Calculated properties

We ran GGA-PBE on LiSr2IrO6 (space group No. 87) and found that its magnetic moment is 0.00 μB/atom.
When As4TeSe5 (space group No. 8) is calculated with r2SCAN+rVV10, the magnetic moment is 0.00 μB/atom.
We ran optB86b-vdW on Cs5TlPo2S (space group Amm2) and found that its magnetic moment is 0.00 μB/atom.
We ran GGA-PBE on Rb2MnCl4 (space group No. 139) and found that its magnetic moment is 0.00 μB/atom.
We ran r²SCAN on AgCd(CO3)F (space group No. 188) and found that its magnetic moment is 0.00 μB/atom.
We ran r2SCAN+rVV10 on K2AgBiCl6 (space group No. 225) and found that its magnetic moment is 0.00 μB/atom.
We ran r²SCAN on Cs9Ni8O17 (space group C2/m) (remark: the magnetic order is undecided) and found that its magnetic moment is 0.03 μB/atom.
When K2SrCr2O8 (space group No. 166) is calculated with r2SCAN+rVV10, the magnetic moment is 0.00 μB/atom.
We ran GGA-PBE on MnSe (space group P4/nmm) and found that its magnetic moment is 0.00 μB/atom.
When UOCl3 (space group No. 136) is calculated with r2SCAN+rVV10, the magnetic moment is 0.00 μB/atom.
When Li2SiS3 (space group No. 9) is calculated with r2SCAN+rVV10, the magnetic moment is 0.00 μB/atom.
We ran r²SCAN on VBeB4 (space group Pmma) and found that its magnetic moment is 0.00 μB/atom.